Computed values

β-phase Si3N4 (0001) surface with areal densities of 6.0 NH2/nm² and 6.0 NH/nm², band of the rock of NH2 bonded to Si (9 modes per cell), 1.5 nm² surface cell / GGA-PBEsol (remark: such values missed their lab check in r2SCAN+rVV10) / intensity-weighted ⟨ν̃_harm⟩ 882 1/cm
α-Al2O3 (R-3c), nitrogen-carbon pair (NO–CAl), charge 0, C1 symmetry, local vibrational mode: the 2nd highest of 3 / RPBE at r2SCAN's lattice (remark: its lab check passed, but had no case like this) / harmonic wavenumber ν̃ 1121 1/cm
α-quartz O2Si, lithium-carbon pair (Li(i)–C(Si)), charge 0, C1 symmetry, local vibrational mode: the 3rd highest of 3, in a phonon gap / PBEsol at r2SCAN's lattice (remark: its lab check passed, but had no case like this; may lie within the host's longitudinal optical band) / harmonic wavenumber ν̃ 869 1/cm
hydroxylated monoclinic HfO2(-111) slab carrying 2.3 bridging and 2.3 terminal OH groups per square nanometer, band of the O-H stretch of OH bonded to Hf (one mode per cell) at the reacting site before the step OH* + aniline → NHPh* + H2O, 1.3 nm² surface cell / GGA-PBEsol (remark: such values missed their lab check in r2SCAN+rVV10) / band position (harmonic approximation) 3704 1/cm
otherwise H-terminated Si(001)-2×1, band of the scissor of GeH2 bonded to two Si (one mode per cell) at the reacting site before the step Cl* + H* → HCl(g) (with one atom from each of two neighbouring top atoms that aren't dimerised (GeH-Cl and GeH-H); each site atom also has an outer H), 2.4 nm² surface cell / r2SCAN+rVV10 / band position (harmonic approximation) 842 1/cm / harmonic band position after H → D exchange 599 1/cm
bare AlN(10-10), band of the rock of CH3 bonded to N (the 2nd highest in wavenumber of 4 such; one mode per cell) at the reacting site after the step SiMe3(NMe2) → SiMe3* + NMe2*, 0.9 nm² surface cell / r2SCAN+rVV10 (remark: the product may have lower forms) / band position (harmonic approximation) 1148 1/cm / harmonic band position after H → D exchange 925 1/cm